Within DFT (PBEsol), GaBNP in P3m1, No. 156 is found to have an E_f of -0.12 eV/atom.

Within SG4, ZnPt4La in P-6m2, No. 187 is found to have an E_f of -0.74 eV/atom.